Calculated properties

Task: estimate the DFT-r2SCAN result for the (11-2) face of K2HgZn2GeTe6 (C2/c).
Answer: E_surf 0.28 J m-2

Q: What does r²SCAN+rVV10 give for the (011) face of NbSeBr3 (P2/c)?
A: The E_surf is 0.19 J m-2.

Task: estimate the DFT-r2SCAN result for the (101) face of Gd2CoOsB4 (P2_1/m).
Answer: E_surf 1.48 J m-2

Q: What does r²SCAN+rVV10 give for the (120) surface of NbON (Pca21)?
A: The E_surf is 2.01 J m-2.